CdHg2S2Se [Cmc21], at 4.5 GPa by hybrid DFT (HSE06) => calculated electronic band gap 0.95 eV
Au5Cu3 [I4mm] by r2SCAN+SOC => calculated electronic band gap 0.00 eV
wolframite-type ScTaO4 [P2/c], -2.4% uniaxial strain along [010] by hybrid DFT (HSE06) => calculated electronic band gap 5.73 eV
Ge2Si3C2 [R3m], pressure: 1.5 GPa by DFT (PBEsol) => calculated electronic band gap 0.00 eV
In2Te3 [Cmc21], -0.5% biaxial strain in the (001) plane by HSE12 => calculated electronic band gap 0.99 eV; vs experimental value: unstrained In2Te3 (α, cubic, F-43m): band gap = 1.02 eV
SnTaO3 [C2], -0.8% isotropic strain within the (100) plane by r2SCANh (remark: doubtful) => calculated electronic band gap 0.39 eV
TiGa7 [Fm-3m], -0.5% isotropic strain within the (001) plane by hybrid DFT (HSE06) => calculated electronic band gap 0.00 eV
TiZnPb2 [P4/mmm] by LDA (VWN) => calculated electronic band gap 0.00 eV
Sr2CaB2Se6 [C2/m], in the Ba2CaB2Se6 lattice by r2SCAN0 => calculated electronic band gap 3.28 eV
NaGaBi [C2/m], +1.2% shear deformation between [100] and [010] by hybrid DFT (HSE06) => calculated electronic band gap 0.00 eV
C16H8F4I2N2O2 [P-1] by r2SCAN+D3(BJ) => calculated electronic band gap 1.94 eV
U2Cu4As5 [I4/mmm] by DFT (PBEsol) => calculated electronic band gap 0.00 eV
SnPt2S2Se4 [P3m1], [1-100] axis strained by +2.4%, remaining dimensions unchanged by r2SCAN+D3(BJ) => calculated electronic band gap 0.00 eV
NbV4Ir [F-43m], in the NbV4Co lattice by HISS => calculated electronic band gap 0.00 eV
HfSiO4 [Cmmm], +2.4% biaxial strain in the (010) plane by DFT (PBEsol) => calculated electronic band gap 1.70 eV; vs experimental value: unstrained HfSiO4 (amorphous): band gap = 6.0 eV
Rh2SiAs [Pmc21] by TM => calculated electronic band gap 0.00 eV